Computed values

| compound | space group | case | functional | remark | hole mass (harmonic mean over directions) [m_e] |
|---|---|---|---|---|---|
| Sr2HfZrO6 | #25 | at 12 GPa | LDA | doubtful | 1.253 |